Computed values

compound & symmetry & theory & result \\
\hline
Sn2Pd3Au3 & #6 & PBE & density ρ 13.24 g/cm^3; ⟨d_NN⟩ 2.763 Å; cell parameter a 5.684 Å; lattice parameter b 4.415 Å; unit-cell edge length c 5.845 Å; ∠(a, c) of the conventional cell 101.1 ° \\
BaSrHfSnO6 & P4/nmm & PBEsol & density ρ 7.382 g/cm^3; ⟨d_NN⟩ 2.218 Å; cell parameter a 5.830 Å; unit-cell edge length c 8.183 Å; average of the 6 shortest interatomic distances from the Sn site 2.052 Å \\
ZrSi7C8 & #156 & LDA & density ρ 3.675 g/cm^3; ⟨d_NN⟩ 1.899 Å; cell parameter a 3.109 Å; unit-cell edge length c 20.72 Å; average of the 4 shortest interatomic distances from the Zr site 2.109 Å \\
WRuN2 & #123 & PBE & density ρ 12.75 g/cm^3; ⟨d_NN⟩ 2.134 Å; cell parameter a 3.090 Å; unit-cell edge length c 4.267 Å; average of the 6 shortest interatomic distances from the Ru site 2.168 Å \\
TiLi8O6 & #185 & LDA & density ρ 2.463 g/cm^3; ⟨d_NN⟩ 1.869 Å; cell parameter a 5.427 Å; unit-cell edge length c 10.54 Å; average of the 4 shortest interatomic distances from the Ti site 1.800 Å \\
SnSi3O8 & Imm2 & PBE & density ρ 4.986 g/cm^3; ⟨d_NN⟩ 1.803 Å; cell parameter a 6.242 Å; lattice parameter b 6.260 Å; unit-cell edge length c 11.28 Å \\
Janus SnSSe & - & PBE+D3(BJ) & density ρ 5.290 g/cm^3; ⟨d_NN⟩ 2.643 Å; cell parameter a 3.754 Å; unit-cell edge length c 5.909 Å; average of the 6 shortest interatomic distances from the Sn site 2.657 Å \\
YPt2PbP & P4/nmm & PBEsol & density ρ 11.97 g/cm^3; ⟨d_NN⟩ 2.652 Å; cell parameter a 4.443 Å; unit-cell edge length c 10.08 Å; average of the 5 shortest interatomic distances from the Pb site 2.687 Å \\